[r2SCAN meta-GGA] orthorhombic Ti2Ta2CoAl7 [Imm2]: formation enthalpy = -0.36 eV per atom
[r2SCAN meta-GGA] trigonal SrCoInO6 [P-31c] (remark: doubtful: two programs disagree under PBEsol): formation enthalpy = -1.33 eV per atom
[PET-OMat-S (machine-learned potential)] tetragonal TaTiNi2 [P4/mmm]: formation enthalpy = -0.23 eV per atom
[DFT (PBEsol)] hexagonal Ca3Au2AgAl3 [P-62m]: formation enthalpy = -0.54 eV per atom
[DFT (PBEsol)] trigonal ordered Sn0.5Ge0.5C5 [P3m1]: formation enthalpy = 0.83 eV per atom
[DFT (PBEsol)] rhombohedral GePb6C6Sn [R3m]: formation enthalpy = 1.26 eV per atom
[DFT (PBEsol)] monoclinic In2AlN2As [Cm]: formation enthalpy = -0.28 eV per atom
[DFT (PBEsol)] monoclinic NaCuNiSe2 [Cm]: formation enthalpy = -0.44 eV per atom
[RPA@PBEsol] TiRu7 [Fm-3m] (remark: doubtful: it includes the strain energy of another functional's geometry): formation enthalpy = -0.07 eV per atom
[rev-vdW-DF2] trigonal VSnPt2S8 [P3m1]: formation enthalpy = -0.58 eV per atom
[MACE-MPA-0 (machine-learned potential)] tetragonal Ba2SrRuO6 [I4/m]: formation enthalpy = -2.25 eV per atom
[PET-OMat-S (machine-learned potential)] monoclinic CrFe4Ni3 [C2]: formation enthalpy = 0.03 eV per atom